compound & symmetry & functional & magnetic anisotropy constant K (r²SCAN, self-consistent) [MJ/m³] & MCA energy per magnetic atom calculated self-consistently with r²SCAN [meV] \\
\hline
MnAu & P4/mmm, no. 123 & r2SCAN with spin-orbit coupling, self-consistent & -19.85 & -4.075 \\